LDA run on HgGaAlS₃Se (P1), -2% biaxial strain in the (010) plane finished: energy relative to the unstrained cell = 4.922 meV/atom, mean in-plane stress, positive in tension = -1.750 GPa
PET-MAD-S 1.6 (machine-learned potential) run on CuSn₄ (Ccce), -2% uniaxial strain along [010] (remark: doubtful) finished: energy relative to the unstrained cell = 2.655 meV/atom, uniaxial stress, positive in tension = -1.686 GPa
PBEsol run on Ca₃Al₂As₄ (C2/c), +2.4% biaxial strain in the (010) plane, other dimensions held finished: energy relative to the unstrained cell = 9.680 meV/atom, mean in-plane stress, positive in tension = 2.532 GPa
PET-OMAD-S (machine-learned potential) run on Cu₂HgSiSe₄ (I4̄2m), -4.5% biaxial strain in the (001) plane finished: energy relative to the unstrained cell = 21.43 meV/atom, mean in-plane stress, positive in tension = -3.567 GPa
PBEsol run on InAl2N3 (P3m1), +1.5% uniaxial strain along [0001] finished: energy relative to the unstrained cell = 2.768 meV/atom, uniaxial stress, positive in tension = 5.109 GPa
EAM (force field) run on CoPdNi4 (P3m1), +1.2% uniaxial strain along [11-20] finished: energy relative to the unstrained cell = 0.892 meV/atom, uniaxial stress, positive in tension = 1.972 GPa
PBEsol run on Sn₂Pt₂S₇Te (Cm), +1.8% shear strain between [001] and [010] finished: energy relative to the unstrained cell = 0.487 meV/atom, shear stress = 0.380 GPa
PBEsol run on double perovskite NaLa₂TaO₆, +1.5% shear strain between [010] and [100] finished: energy relative to the unstrained cell = 0.521 meV/atom, shear stress = 0.812 GPa
WC run on InGaPSb (Pmm2), +3% biaxial strain in the (100) plane, other dimensions held finished: energy relative to the unstrained cell = 20.40 meV/atom, mean in-plane stress, positive in tension = 3.728 GPa
PBEsol run on SrRu₂O₆ (P3̄1m), +0.75% shear strain between [1-100] and [0001] finished: energy relative to the unstrained cell = 0.090 meV/atom, shear stress = 0.286 GPa
PET-OMat-S (machine-learned potential) run on GaAl3PAs3 (Amm2), -3% biaxial strain in the (001) plane finished: energy relative to the unstrained cell = 14.87 meV/atom, mean in-plane stress, positive in tension = -3.596 GPa
rev-vdW-DF2 run on orthorhombic silicon disulfide (Ibam), -1.5% uniaxial strain along [100] finished: energy relative to the unstrained cell = 0.128 meV/atom, uniaxial stress, positive in tension = -0.077 GPa
MACE-MPA-0 (machine-learned potential) run on Sr₂PtAl (R3m), +2% uniaxial strain along [11-20] finished: energy relative to the unstrained cell = 1.310 meV/atom, uniaxial stress, positive in tension = 0.636 GPa
r2SCAN run on NbRhSn half-Heusler, -0.75% uniaxial strain along [111] finished: energy relative to the unstrained cell = 0.744 meV/atom, uniaxial stress, positive in tension = -1.464 GPa
PET-OMat-S (machine-learned potential) run on TaPt (P4/nmm), +3% biaxial strain in the (100) plane finished: energy relative to the unstrained cell = 17.32 meV/atom, mean in-plane stress, positive in tension = 5.448 GPa
r2SCAN run on MgHg₃S₂Te₂ (Pm), -0.8% biaxial strain in the (001) plane finished: energy relative to the unstrained cell = 0.711 meV/atom, mean in-plane stress, positive in tension = -0.474 GPa
r2SCAN run on cadmium cyanamide (I4̄2d), -0.75% biaxial strain in the (100) plane finished: energy relative to the unstrained cell = 0.357 meV/atom, mean in-plane stress, positive in tension = -0.441 GPa
r2SCAN run on Al₄PAs₂Sb (R3m), +3% uniaxial strain along [0001] finished: energy relative to the unstrained cell = 8.802 meV/atom, uniaxial stress, positive in tension = 3.942 GPa
PET-MAD-S 1.6+D3(BJ) (machine-learned potential) run on ZrSn₃S₇Se (P3m1), +1.12% shear strain between [11-20] and [1-100] finished: energy relative to the unstrained cell = 0.418 meV/atom, shear stress = 0.513 GPa
PBEsol run on Mg₂SeTe (R3m), -1.2% biaxial strain in the (0001) plane finished: energy relative to the unstrained cell = 1.932 meV/atom, mean in-plane stress, positive in tension = -0.870 GPa
PBEsol run on B8 barium oxide, -1% biaxial strain in the (11-20) plane finished: energy relative to the unstrained cell = 1.642 meV/atom, mean in-plane stress, positive in tension = -1.323 GPa
spline MEAM (force field) run on open-framework Si (Si24) (Cmcm), -1.6% uniaxial strain along [010] finished: energy relative to the unstrained cell = 3.789 meV/atom, uniaxial stress, positive in tension = -3.533 GPa
r²SCAN+D3(BJ)-ATM+SOC run on Cs₂CaCl₂I₂ (I4/mmm), +3% uniaxial strain along [100] finished: energy relative to the unstrained cell = 3.648 meV/atom, uniaxial stress, positive in tension = 0.928 GPa
OFR2 run on HfNb2N (P4/nmm), +2% biaxial strain in the (001) plane finished: energy relative to the unstrained cell = 10.26 meV/atom, mean in-plane stress, positive in tension = 5.597 GPa